Calculated properties

Crystal & System & Functional & Remark & Overall reaction energy per atom removed [eV] \\
\hline
amorphous-state AlF$_{3}$ & reaction Al* + 3 F* + 3 C2H6(g) → Al vacancy + Al(C2H5)3(g) + 3 HF(g) at a top Al atom (originally bonded to 5 F), lateral cell area of 1.39 nm² & HSE06-D3(BJ)//r²SCAN+rVV10 & r2SCAN+rVV10 missed its lab check on which materials etch; one site of one small amorphous model & 9.80 \\